Simulation summary

trigonal CNNb₂ (P3̄m1), biaxially strained by -1% in the (0001) plane; DFT-PBEsol; strain perpendicular to the (0001) plane 0.595 %
Al₂C₃Ti₅ MAX phase, biaxially strained by +3% in the (0001) plane; DFT-r2SCAN; strain perpendicular to the (0001) plane -1.284 %
trigonal LaO₃Y (P3̄m1), biaxially strained by +1.2% in the (0001) plane; DFT (LDA); strain perpendicular to the (0001) plane -1.682 %
rhombohedral Al₄GaN₅ (R3m), biaxially strained by -0.8% in the (0001) plane; DFT-PBEsol; strain perpendicular to the (0001) plane 0.312 %